r2SCAN+rVV10 run on single Co atom on freestanding 1H-phase WSe2 monolayer with both Se atoms removed from each of two neighbouring columns, at the transition state for passing through finished: out-of-plane distance from the center plane of the sheet = 0.00 angstrom, Q_B(Co) = -0.34 e, Co magnetic moment (Hirshfeld) = 1.02 μB, net spin magnetization = 1 μB, minimum Co–W separation = 2.22 angstrom, minimum Co–Se separation = 2.60 angstrom